hexagonal vanadium aluminium carbide in P63/mmc, no. 194, substitutional beryllium impurity at the vanadium site (Be_V) by PBEsol on r2SCAN geometries (remark: not checked against measurements) -> solution energy (against bulk Be and bulk V) 2.07 eV
aqueous H2O2/NH3 oxidation of the Si-H bond, with Si(SiH3)(OH)2-H as a cluster model of silicon, multi-step oxidation pathway, 3 extra explicit waters, 1 mol L⁻¹ pre-associated etchant by DLPNO-CCSD(T)/CBS//B3LYP-D4 plus ωB97M-V/SMD solvation (remark: this method missed its lab check) -> Gibbs energy barrier at 25 °C (largest rise from the reactants or any minimum reached first) 65.9 kJ/mol, log10 of the Eyring rate per bond in s⁻¹ (25 °C, 1 mol/L of preassociated etchant) 1.3
gaseous C7F8, name: octafluorotoluene by binary-encounter-Bethe (BEB) theory on G0W0 levels//ωB97X-D3(BJ) (remark: not checked against measurements) -> total electron-impact ionization cross section at 100 eV 19.8 Å², total electron-impact ionization cross section at 200 eV 17.9 Å², total electron-impact ionization cross section at 500 eV 11.7 Å², total electron-impact ionization cross section at 1000 eV 7.42 Å²
magnesia, gallium–nitrogen complex (Ga_Mg–N_O), charge +1, spin 1/2, about C2v symmetry, nucleus: Mg with 5 O at 2.08 to 2.11 Å and 1 N at 2.22 Å, 2.22 Å from the atom with the most spin by HSE06 (remark: the isotropic part lacks core polarization) -> isotropic ²⁵Mg hyperfine coupling a 2.05 MHz, axial ²⁵Mg hyperfine coupling b (A∥ = a + 2b) -0.19 MHz
cubic tantalum monocarbide in Fm-3m, no. 225, interstitial beryllium (Be_i) by r2SCAN -> Bader charge of Be 1.57 e, magnetic moment of Be 0 μB, relaxation volume 8.3 Å³, shortest Be-C distance 1.83 Å, shortest Be-Ta distance 2.22 Å
gallium(III) nitride, boron–iron complex (B_Ga–Fe_Ga), charge -1, spin 2, about C1 symmetry, nucleus: Ga with 4 N at 1.90 to 2.01 Å, 3.09 Å from the atom with the most spin by HSE06 (remark: the isotropic part lacks core polarization) -> isotropic ⁶⁹Ga hyperfine coupling a 6.74 MHz, axial ⁶⁹Ga hyperfine coupling b (A∥ = a + 2b) 0.54 MHz
α-quartz silicon dioxide, sulfur–tin complex (S_O–Sn_Si), charge +1, spin 1/2, about C1 symmetry, nucleus: O with 2 Si at 1.58 to 1.63 Å, 3.01 Å from the atom with the most spin by DD-PBE0 on HSE06 geometries -> isotropic ¹⁷O hyperfine coupling a -3.13 MHz, axial ¹⁷O hyperfine coupling b (A∥ = a + 2b) -4.29 MHz, quadrupole coupling eQVzz/h of ¹⁷O -5.49 MHz, net spin on the atom (in its Voronoi cell) 0.023 electrons
transition state of the gas-phase ligand exchange Pt(acac)2 + SiH2Cl2 → PtH(acac) + SiHCl2OC(CH3)(CHC(CH3)(O)), singlet path; acac: acetylacetonate by ωB97X-D3(BJ) -> Pt-O distance (breaking bond) 1.98 Å, Pt-O Mayer bond order (breaking bond) 0.77, Si-H distance (breaking bond) 1.52 Å, Si-H Mayer bond order (breaking bond) 0.75, Pt-H distance (forming bond) 1.85 Å, Pt-H Mayer bond order (forming bond) 0.26